Co2P2O7·2H2O (P21/c) by r2SCAN+U -> elastic stiffness constant C11 170 GPa, elastic stiffness constant C12 45.2 GPa, elastic stiffness constant C13 45.1 GPa, elastic stiffness constant C22 99.7 GPa, elastic stiffness constant C23 50.3 GPa, elastic stiffness constant C33 129 GPa
Y3PdZn3 (#44) by r2SCAN -> elastic stiffness constant C11 77.8 GPa, elastic stiffness constant C12 52.3 GPa, elastic stiffness constant C13 57.2 GPa, elastic stiffness constant C22 111 GPa, elastic stiffness constant C23 61.2 GPa, elastic stiffness constant C33 113 GPa